* Al3Co2Ru in P4/mmm, Pt substitutional on Ru (Pt(Ru)), substitution level 1/4: HSE density of states within about 0.4 eV of the Fermi energy 0.163 states/eV per atom